Computed values

Compound & Space group & System & lab value & Method & Remark & Result \\
\hline
rhombohedral BiSbTe3 & R3m & - & - & PET-OMat-S+D3(BJ) (machine-learned potential) & - & atomic volume 32.9 Å3/atom \\
rhombohedral ordered Hg0.2Zn0.8Se0.6Te0.4 & R3m & - & - & SevenNet-l3i5 (machine-learned potential) & - & formation energy per atom -0.50 eV/atom \\
tetragonal ordered Si0.5Ge0.5 & I-4m2 & uniaxial strain ∥ [110]: +1% & Si0.5Ge0.5 (alloy, amorphous): optical gap 1.45 eV (film, hydrogenated a-Si,Ge:H, about 50 at.% Ge, glow discharge, Tauc plot) & r²SCAN & - & calculated bandgap 0.62 eV \\
Cd5SSe2Te2 & R3m & +1% uniaxial strain along [0001] & - & PBE & - & atomic volume 31.6 Å3/atom \\
MgAl4GeN6 & Cm & - & - & PBEsol & - & theoretical density 3.669 g/cm3; average nearest-neighbor distance 1.877 Å; lattice constant a 5.466 Å; b 9.472 Å; lattice parameter c 5.051 Å; conventional unit cell angle β 90.05 deg \\
trigonal CMo3N3Ti & P3m1 & - & - & PET-MAD-S 1.6 (machine-learned potential) & - & min. optical phonon freq. at Γ (imag. as negative) 113.4 cm^-1 \\
GeTiO4 & P-4m2 & - & - & rigid-ion Morse (force field) & doubtful: it relaxed to a cell whose proportions differ from the given one's by over 8% & atomic volume 11.0 Å3/atom \\
monoclinic MoN4Nb2Zr & P2/m & - & - & MACE-MPA-0 (machine-learned potential) & - & atomic volume 11.1 Å3/atom \\
tetragonal CuPtSc2V2 & P4/mmm & - & - & PBEsol & - & formation energy per atom -0.13 eV/atom \\
L12 InLa3 & Pm-3m & - & - & PBEsol & without LO-TO splitting & highest Γ-point phonon frequency 114 cm^-1 \\
Ag2SrTa2Te7 & I4/mmm & - & - & PBE & - & formation energy per atom -0.23 eV/atom \\
monoclinic ordered Ge0.25Si0.75 & P2/m & +1% strain along [100], no Poisson relaxation & - & GLLB-SC & - & calculated bandgap 0.52 eV \\
orthorhombic B4CdGe & Pmmm & - & - & PBEsol & - & formation energy per atom 0.52 eV/atom \\
cubic MgS & F-43m & uniaxial strain ∥ [111]: +0.75% & - & GW (G₀W₀@LDA) & - & calculated smallest valence-to-conduction band gap at the same k-point 5.012 eV \\
tetragonal CoMnNi3Pt3 & P-4m2 & - & - & PBEsol & - & lattice constant a 3.680 Å; lattice parameter c 7.433 Å; theoretical density 14.44 g/cm3; average nearest-neighbor distance 2.553 Å \\
trigonal ordered Sc0.25In0.75N & P3m1 & - & - & r²SCAN & - & min. optical phonon freq. at Γ (imag. as negative) 68.02 cm^-1 \\